crystal & symmetry & theory & theoretical energy by which the lowest direct gap exceeds the band gap with the DD-RSH-CAM functional [eV] \\
\hline
wurtzite magnesium telluride & P6$_{3}$mc, No. 186 & DD-RSH-CAM with spin-orbit coupling & 0.00 \\
Hg2SnSiP4 & I-4 & DD-RSH-CAM with spin-orbit coupling & 0.00 \\
KAu$_{3}$S$_{2}$ & P-3m1, No. 164 & DD-RSH-CAM with spin-orbit coupling & 0.53 \\
Rb$_{2}$MgZn$_{2}$Si$_{2}$H$_{10}$ & C2/c, No. 15 & DD-RSH-CAM with spin-orbit coupling & 0.07 \\
OsSbS & Pbca, No. 61 & DD-RSH-CAM with spin-orbit coupling & 0.00 \\
magnesium metastannate & P-31c, No. 163 & DD-RSH-CAM with spin-orbit coupling & 0.05 \\
ScGeSe3 & P-31m & DD-RSH-CAM with spin-orbit coupling & 0.02 \\
MgGa$_{2}$Te$_{4}$ & I-4, No. 82 & DD-RSH-CAM with spin-orbit coupling & 0.30 \\
LiCuAl$_{2}$S$_{4}$ & I-4, No. 82 & DD-RSH-CAM with spin-orbit coupling & 0.00 \\
MgCd4Te5 & I-4m2 & DD-RSH-CAM with spin-orbit coupling & 0.00 \\
CdZn$_{3}$Te$_{4}$ & I-42m, No. 121 & DD-RSH-CAM with spin-orbit coupling & 0.00 \\
Tl$_{2}$HgCdInTa$_{3}$O$_{14}$ & C2/c, No. 15 & DD-RSH-CAM with spin-orbit coupling & 0.00 \\
RaHfN2 & P4/nmm & DD-RSH-CAM with spin-orbit coupling & 0.14 \\
K$_{2}$Li$_{2}$Zn$_{3}$S$_{5}$ & I-4, No. 82 & DD-RSH-CAM with spin-orbit coupling & 0.02 \\
trigonal Li₂Ba₂AgAsTe₂ & P3m1, No. 156 & DD-RSH-CAM with spin-orbit coupling & 0.25 \\
Ag$_{3}$ZnO$_{4}$ & R-3m, No. 166 & DD-RSH-CAM with spin-orbit coupling & 0.59 \\